Simulation summary

orthorhombic Na2BeTe2 [Ibam] by r2SCAN+rVV10 shifted to the HSE06 gap -> long-wavelength limit of the optical refractive index n∞ 2.34, optical dielectric constant 5.47, real part of the complex refractive index at 589 nm 2.49, static electronic birefringence 0.109, Δn at 589 nm 0.131, Abbe no. 12
monoclinic CaSn2F6 [C2/c] by r2SCAN shifted to the HSE06 gap -> long-wavelength limit of the optical refractive index n∞ 1.78, optical dielectric constant 3.18, real part of the complex refractive index at 589 nm 1.84, static electronic birefringence 0.082, Δn at 589 nm 0.101, Abbe no. 21
monoclinic Sr3CrSn2O9 [C2/m] by r2SCAN+U shifted to the HSE06 gap -> long-wavelength limit of the optical refractive index n∞ 2.03, optical dielectric constant 4.11, real part of the complex refractive index at 589 nm 2.10, static electronic birefringence 0.115, Δn at 589 nm 0.168, direct absorption onset at α = 1 μm⁻¹ 2.93 eV
monoclinic Na2LaAcTe4 [P2/m] by r2SCAN+rVV10 shifted to the HSE06 gap -> long-wavelength limit of the optical refractive index n∞ 2.54, optical dielectric constant 6.44, real part of the complex refractive index at 589 nm 2.84, static electronic birefringence 0.117, Δn at 589 nm 0.173, direct absorption onset at α = 1 μm⁻¹ 2.75 eV
rhombohedral barium arsenide (Ba3As2) [R-3c] by r2SCAN+rVV10 shifted to the HSE06 gap -> long-wavelength limit of the optical refractive index n∞ 2.65, optical dielectric constant 7.03, real part of the complex refractive index at 589 nm 3.54, static electronic birefringence 0.140, Δn at 589 nm 0.762, direct absorption onset at α = 1 μm⁻¹ 1.55 eV
monoclinic Ca2BiF [P21/c] by r2SCAN+rVV10 shifted to the HSE06 gap -> long-wavelength limit of the optical refractive index n∞ 2.85, optical dielectric constant 8.12, real part of the complex refractive index at 589 nm 3.62, static electronic birefringence 0.100, Δn at 589 nm 0.425, direct absorption onset at α = 1 μm⁻¹ 1.73 eV
orthorhombic Ca2US4 [Pbam] by r2SCAN shifted to the HSE06 gap -> long-wavelength limit of the optical refractive index n∞ 2.24, optical dielectric constant 5.03, real part of the complex refractive index at 589 nm 2.35, static electronic birefringence 0.087, Δn at 589 nm 0.147, direct absorption onset at α = 1 μm⁻¹ 2.70 eV
K2Be3Se4 [P2/c] by r2SCAN shifted to the HSE06 gap -> long-wavelength limit of the optical refractive index n∞ 2.14, optical dielectric constant 4.60, real part of the complex refractive index at 589 nm 2.22, static electronic birefringence 0.052, Δn at 589 nm 0.060, Abbe no. 23
triclinic BaSrLaBiO6 [P-1] by r2SCAN shifted to the HSE06 gap -> long-wavelength limit of the optical refractive index n∞ 2.01, optical dielectric constant 4.05, real part of the complex refractive index at 589 nm 2.07, static electronic birefringence 0.020, Δn at 589 nm 0.021, Abbe no. 24
K2AgClF6 [P-1] by r2SCAN shifted to the HSE06 gap -> long-wavelength limit of the optical refractive index n∞ 1.56, optical dielectric constant 2.44, real part of the complex refractive index at 589 nm 1.59, static electronic birefringence 0.253, Δn at 589 nm 0.282, direct absorption onset at α = 1 μm⁻¹ 2.77 eV
triclinic C8H8HoNO9 [P-1] by r2SCAN+rVV10 shifted to the HSE06 gap -> long-wavelength limit of the optical refractive index n∞ 1.71, optical dielectric constant 2.94, real part of the complex refractive index at 589 nm 1.75, static electronic birefringence 0.298, Δn at 589 nm 0.347, Abbe no. 22
monoclinic C12H9ClN4O6 [P21] by r2SCAN+rVV10 shifted to the HSE06 gap -> long-wavelength limit of the optical refractive index n∞ 1.89, optical dielectric constant 3.56, real part of the complex refractive index at 589 nm 2.00, static electronic birefringence 0.444, Δn at 589 nm 0.568, Abbe no. 7.9
Ca2CrO4 [C2] by r2SCAN+U shifted to the HSE06 gap -> long-wavelength limit of the optical refractive index n∞ 2.20, optical dielectric constant 4.86, real part of the complex refractive index at 589 nm 2.38, static electronic birefringence 0.109, Δn at 589 nm 0.230, direct absorption onset at α = 1 μm⁻¹ 2.61 eV
hexagonal BaP [P-62m] by r2SCAN+rVV10 shifted to the HSE06 gap -> long-wavelength limit of the optical refractive index n∞ 2.69, optical dielectric constant 7.23, real part of the complex refractive index at 589 nm 3.03, static electronic birefringence 0.381, Δn at 589 nm 0.701, direct absorption onset at α = 1 μm⁻¹ 1.70 eV
orthorhombic Tl3AtBr2 [Immm] by r2SCAN shifted to the HSE06 gap with spin–orbit coupling -> long-wavelength limit of the optical refractive index n∞ 2.49, optical dielectric constant 6.22, real part of the complex refractive index at 589 nm 2.92, static electronic birefringence 0.043, Δn at 589 nm 0.146, direct absorption onset at α = 1 μm⁻¹ 1.85 eV
monoclinic AlAsS3 [C2/m] by r2SCAN+rVV10 shifted to the HSE06 gap -> long-wavelength limit of the optical refractive index n∞ 2.39, optical dielectric constant 5.70, real part of the complex refractive index at 589 nm 2.53, static electronic birefringence 0.295, Δn at 589 nm 0.327, direct absorption onset at α = 1 μm⁻¹ 2.65 eV
monoclinic Ba3Sn2As4 [C2/c] by r2SCAN+rVV10 shifted to the HSE06 gap -> long-wavelength limit of the optical refractive index n∞ 3.12, optical dielectric constant 9.74, real part of the complex refractive index at 589 nm 3.83, static electronic birefringence 0.227, Δn at 589 nm 0.191, direct absorption onset at α = 1 μm⁻¹ 1.36 eV
monoclinic GdInCl6 [C2] by r2SCAN+rVV10 shifted to the HSE06 gap -> long-wavelength limit of the optical refractive index n∞ 1.79, optical dielectric constant 3.21, real part of the complex refractive index at 589 nm 1.82, static electronic birefringence 0.033, Δn at 589 nm 0.036, Abbe no. 34
trigonal SrSiTeO6 [P312] by r2SCAN shifted to the HSE06 gap -> long-wavelength limit of the optical refractive index n∞ 1.76, optical dielectric constant 3.10, real part of the complex refractive index at 589 nm 1.78, static electronic birefringence 0.058, Δn at 589 nm 0.063, Abbe no. 53
monoclinic K3NaZr2O6 [C2/m] by r2SCAN shifted to the HSE06 gap -> long-wavelength limit of the optical refractive index n∞ 1.83, optical dielectric constant 3.33, real part of the complex refractive index at 589 nm 1.85, static electronic birefringence 0.049, Δn at 589 nm 0.053, Abbe no. 41
Ca2PbCdCl8 [P2/m] by r2SCAN+rVV10 shifted to the HSE06 gap -> long-wavelength limit of the optical refractive index n∞ 1.82, optical dielectric constant 3.31, real part of the complex refractive index at 589 nm 1.86, static electronic birefringence 0.051, Δn at 589 nm 0.055, Abbe no. 31
tetragonal Pd3PtS4 [P42/m] by r2SCAN shifted to the HSE06 gap -> long-wavelength limit of the optical refractive index n∞ 3.87, optical dielectric constant 15.0, real part of the complex refractive index at 589 nm 4.63, static electronic birefringence 0.324, Δn at 589 nm 0.116, direct absorption onset at α = 1 μm⁻¹ 1.28 eV
triclinic C14H18N12NiO8 [P-1] by r2SCAN+rVV10 shifted to the HSE06 gap -> long-wavelength limit of the optical refractive index n∞ 1.70, optical dielectric constant 2.90, real part of the complex refractive index at 589 nm 1.74, static electronic birefringence 0.365, Δn at 589 nm 0.405, Abbe no. 28
monoclinic Sr3BiMnO6 [P21/c] by r2SCAN+U shifted to the HSE06 gap -> long-wavelength limit of the optical refractive index n∞ 2.02, optical dielectric constant 4.07, real part of the complex refractive index at 589 nm 2.08, static electronic birefringence 0.061, Δn at 589 nm 0.073, Abbe no. 24